r²SCAN gives Ni5GeP (P4/mmm) a density of 8.36 g/cm³, an energy above competing phases of -14 meV/atom, a cohesive energy of 4.76 eV/atom and a states at Fermi level of 0.59 per eV per atom. r²SCAN predicts that tetragonal LiBa₂Sr (P4mm) has a density of 2.89 g/cm³, an energy above competing phases of 15 meV/atom, a cohesive energy of 1.86 eV/atom and a states at Fermi level of 0.62 per eV per atom. r2SCAN+rVV10 gives orthorhombic AgCdGaTe₃ (C222₁) a density of 5.90 g/cm³, an energy above competing phases of 8 meV/atom and a cohesive energy of 2.87 eV/atom. r²SCAN predicts that LaNi3Zn2 (P6/mmm) has a density of 8.10 g/cm³, an energy above competing phases of 30 meV/atom, a cohesive energy of 3.81 eV/atom and a states at Fermi level of 0.47 per eV per atom. r2SCAN+rVV10 gives tetragonal LaZnIn₃ (I4mm) a density of 7.43 g/cm³, an energy above competing phases of 29 meV/atom, a cohesive energy of 3.24 eV/atom and a states at Fermi level of 0.20 per eV per atom. HSEsol gives Sc16Ge7BSe32 (P-43m) a density of 4.60 g/cm³ and an energy above competing phases of 132 meV/atom. Experiment gives SrSiO3 (monoclinic, C2/c) a density of 3.65 g/cm³. r²SCAN gives δ-SrSiO₃ a density of 3.84 g/cm³, an energy above competing phases of 16 meV/atom and a cohesive energy of 6.25 eV/atom. r2SCAN+rVV10 gives monoclinic MnCr₂Te₄ (C2/m) a density of 6.26 g/cm³, an energy above competing phases of 12 meV/atom, a cohesive energy of 3.46 eV/atom and a states at Fermi level of 0.17 per eV per atom. r2SCAN+rVV10 gives monoclinic V₅Se₈ (C2/m) a density of 5.87 g/cm³, an energy above competing phases of 107 meV/atom, a cohesive energy of 4.44 eV/atom and a states at Fermi level of 0.29 per eV per atom. r2SCAN+rVV10 predicts that orthorhombic BaTeS₃ (Pnma) has a density of 4.25 g/cm³, an energy above competing phases of -32 meV/atom and a cohesive energy of 3.86 eV/atom. r²SCAN gives Sc3Fe7B2 (R-3m) a density of 5.96 g/cm³, an energy above competing phases of 49 meV/atom, a cohesive energy of 5.02 eV/atom and a states at Fermi level of 0.37 per eV per atom. Experiment gives BaPb3 (Mg3In type, R-3m) a density of 9.62 g/cm³ (single crystal, X-ray density, single-crystal X-ray diffraction). r²SCAN predicts that BaPb3 (P63/mmc) has a density of 9.13 g/cm³, an energy above competing phases of 8 meV/atom, a cohesive energy of 3.11 eV/atom and a states at Fermi level of 0.43 per eV per atom. r²SCAN gives Y5Ni2 (C2/c) a density of 5.20 g/cm³, an energy above competing phases of 6 meV/atom, a cohesive energy of 4.50 eV/atom and a states at Fermi level of 1.12 per eV per atom. r²SCAN gives tetragonal ScV₂Ga₄ (I4/mmm) a density of 6.45 g/cm³, an energy above competing phases of -66 meV/atom, a cohesive energy of 4.04 eV/atom and a states at Fermi level of 0.42 per eV per atom. r²SCAN gives orthorhombic Ba₂Ta₂O₇ (Imma) a density of 7.62 g/cm³, an energy above competing phases of 52 meV/atom and a cohesive energy of 6.88 eV/atom. Experiment gives LaN (Fm-3m) a density of 6.85 g/cm³ and a cohesive energy of 6.26 eV per atom. r²SCAN gives rock-salt LaN a density of 6.80 g/cm³, an energy above competing phases of 12 meV/atom and a cohesive energy of 5.88 eV/atom. r²SCAN predicts that monoclinic Nb₁₈Si₆C₅P (C2/m) (no spin) has a density of 7.23 g/cm³, a cohesive energy of 6.85 eV/atom and a states at Fermi level of 0.43 per eV per atom. r2SCAN+rVV10 predicts that monoclinic BaPd₂S₄ (P2₁/m) has a density of 5.16 g/cm³, an energy above competing phases of -19 meV/atom and a cohesive energy of 4.34 eV/atom. r²SCAN predicts that rhombohedral MgAl₂Se₂S₂ (R3̄m) has a density of 3.09 g/cm³, an energy above competing phases of -1 meV/atom and a cohesive energy of 4.12 eV/atom. r²SCAN gives CeNiRh2B (P4mm) a density of 9.71 g/cm³, an energy above competing phases of 34 meV/atom, a cohesive energy of 5.80 eV/atom and a states at Fermi level of 0.62 per eV per atom. r2SCAN+rVV10 predicts that cubic La₃AlBr₃ (Pm3̄m) has a density of 4.89 g/cm³, an energy above competing phases of 2 meV/atom, a cohesive energy of 4.48 eV/atom and a states at Fermi level of 0.22 per eV per atom. r²SCAN gives orthorhombic TiMoPd₆ (Pmm2) a density of 10.96 g/cm³, an energy above competing phases of 43 meV/atom, a cohesive energy of 4.70 eV/atom and a states at Fermi level of 0.67 per eV per atom. r²SCAN predicts that orthorhombic ZrSnO₄ (Cmmm) has a density of 6.07 g/cm³ and an energy above competing phases of 41 meV/atom. r2SCAN+U predicts that monoclinic LuMoO₄ (C2/c) has a density of 7.90 g/cm³ and an energy above competing phases of -13 meV/atom.